First-principles data

compound & symmetry & method & result \\
\hline
Sr2Pd2Cu & C2/c & DFT-r2SCAN & mean net atomic charge of Sr from Bader analysis 1.29 e; mean net atomic charge of Pd from Bader analysis -1.07 e; mean net atomic charge of Cu from Bader analysis -0.45 e \\
C$_{10}$H$_{10}$O$_7$ & P-1 & r²SCAN+rVV10 & mean net atomic charge of C from Bader analysis 0.54 e; mean net atomic charge of H from Bader analysis 0.32 e; mean net atomic charge of O from Bader analysis -1.23 e \\
Ga$_3$Ge & P4/mmm & DFT-r2SCAN & mean net atomic charge of Ga from Bader analysis 0.06 e; mean net atomic charge of Ge from Bader analysis -0.17 e \\
ordered Ta$_{0.5}$Nb$_{0.5}$IrGe & Pm & DFT-r2SCAN & mean net atomic charge of Ta from Bader analysis 1.61 e; mean net atomic charge of Nb from Bader analysis 1.49 e; mean net atomic charge of Ir from Bader analysis -1.59 e; mean net atomic charge of Ge from Bader analysis 0.04 e \\
Nb2PdSn & Immm & DFT-r2SCAN & mean net atomic charge of Nb from Bader analysis 0.64 e; mean net atomic charge of Pd from Bader analysis -1.08 e; mean net atomic charge of Sn from Bader analysis -0.19 e \\
Na2ZnH4 & Pnma & DFT-r2SCAN & mean net atomic charge of Na from Bader analysis 0.86 e; mean net atomic charge of Zn from Bader analysis 0.58 e; mean net atomic charge of H from Bader analysis -0.58 e \\
Cl$_4$Ge$_3$S & Cc & r²SCAN+rVV10 & mean net atomic charge of Ge from Bader analysis 1.08 e; mean net atomic charge of S from Bader analysis -0.86 e; mean net atomic charge of Cl from Bader analysis -0.59 e \\
β-rhenium tetrachloride & - & r²SCAN+rVV10 & mean net atomic charge of Re from Bader analysis 1.71 e; mean net atomic charge of Cl from Bader analysis -0.43 e \\
C14H11DyN2O11 & P-1 & r²SCAN+rVV10 & mean net atomic charge of N from Bader analysis -1.32 e; mean net atomic charge of H from Bader analysis 0.45 e; mean net atomic charge of Dy from Bader analysis 2.30 e; mean net atomic charge of C from Bader analysis 0.66 e; mean net atomic charge of O from Bader analysis -1.26 e \\
In$_2$NbTi & P4/mmm & DFT-r2SCAN & mean net atomic charge of Ti from Bader analysis 1.01 e; mean net atomic charge of Nb from Bader analysis 0.20 e; mean net atomic charge of In from Bader analysis -0.61 e \\
AgCuHfZn & F-43m & DFT-r2SCAN & mean net atomic charge of Hf from Bader analysis 1.59 e; mean net atomic charge of Cu from Bader analysis -0.67 e; mean net atomic charge of Ag from Bader analysis -0.90 e; mean net atomic charge of Zn from Bader analysis -0.02 e \\
Pd$_3$Se$_4$V & P-43m & r²SCAN+rVV10 & mean net atomic charge of Pd from Bader analysis 0.06 e; mean net atomic charge of V from Bader analysis 1.32 e; mean net atomic charge of Se from Bader analysis -0.37 e \\
ordered Hf$_{0.5}$Ti$_{1.5}$Rh$_3$ & P2$_1$/m & DFT-r2SCAN & mean net atomic charge of Hf from Bader analysis 1.70 e; mean net atomic charge of Ti from Bader analysis 1.50 e; mean net atomic charge of Rh from Bader analysis -1.03 e \\
Y2IrSi & Amm2 & DFT-r2SCAN & mean net atomic charge of Y from Bader analysis 1.64 e; mean net atomic charge of Ir from Bader analysis -2.31 e; mean net atomic charge of Si from Bader analysis -0.97 e \\
Mn$_2$NiZr$_3$ & P4/mmm & DFT-r2SCAN & mean net atomic charge of Zr from Bader analysis 0.92 e; mean net atomic charge of Mn from Bader analysis -0.71 e; mean net atomic charge of Ni from Bader analysis -1.34 e \\
Al$_4$Ca$_2$IrPt & Amm2 & DFT-r2SCAN & mean net atomic charge of Ca from Bader analysis 1.39 e; mean net atomic charge of Ir from Bader analysis -4.28 e; mean net atomic charge of Pt from Bader analysis -3.82 e; mean net atomic charge of Al from Bader analysis 1.33 e \\
Au$_8$Cu$_2$Sc & C2/m & DFT-r2SCAN & mean net atomic charge of Sc from Bader analysis 1.73 e; mean net atomic charge of Cu from Bader analysis 0.39 e; mean net atomic charge of Au from Bader analysis -0.31 e \\
Au$_3$PtSn$_6$ & P2$_1$/c & DFT-r2SCAN & mean net atomic charge of Pt from Bader analysis -1.15 e; mean net atomic charge of Au from Bader analysis -0.84 e; mean net atomic charge of Sn from Bader analysis 0.61 e \\
SrZnBi2 & Pnma & r²SCAN+rVV10 & mean net atomic charge of Sr from Bader analysis 1.38 e; mean net atomic charge of Zn from Bader analysis 0.17 e; mean net atomic charge of Bi from Bader analysis -0.77 e \\
MoPt$_3$ & P4/mmm & DFT-r2SCAN & mean net atomic charge of Mo from Bader analysis 0.98 e; mean net atomic charge of Pt from Bader analysis -0.33 e \\
Ge$_2$SnY$_4$ & I-42d & DFT-r2SCAN & mean net atomic charge of Y from Bader analysis 1.60 e; mean net atomic charge of Sn from Bader analysis -2.09 e; mean net atomic charge of Ge from Bader analysis -2.15 e \\
CuPRb$_2$ & Cmcm & r²SCAN+rVV10 & mean net atomic charge of Rb from Bader analysis 0.72 e; mean net atomic charge of Cu from Bader analysis -0.10 e; mean net atomic charge of P from Bader analysis -1.34 e \\
CaTcO4Br & C2/m & DFT-r2SCAN & mean net atomic charge of Ca from Bader analysis 1.65 e; mean net atomic charge of Tc from Bader analysis 2.65 e; mean net atomic charge of O from Bader analysis -0.89 e; mean net atomic charge of Br from Bader analysis -0.76 e \\
LaZn$_2$Zr & P4/mmm & DFT-r2SCAN & mean net atomic charge of La from Bader analysis 1.03 e; mean net atomic charge of Zr from Bader analysis 1.14 e; mean net atomic charge of Zn from Bader analysis -1.08 e \\